Calculated properties

compound	system	functional	remark	distance from the attacked Ta to the leaving O [Å]	distance from the attacked Ta to the molecule's Br [Å]	distance from the molecule's Br to the transferred H [Å]	distance from the leaving O to the transferred H [Å]
amorphous phase of Ta2O5	reaction Ta-O + HBr → Ta-Br + H-O of one molecule with one Ta-O bond, at one 1.81 Å bond picked as typical, with the attacked Ta bonded to 5 O, and the leaving O to 2 Ta at an angle of 141° to the bond, in the product	r2SCAN+rVV10	a learned potential made the glass; other bonds change too; the molecule splits at another bond first; the attacked bond doesn't fully break; the search may have missed a lower form	2.05	2.64	2.42	0.98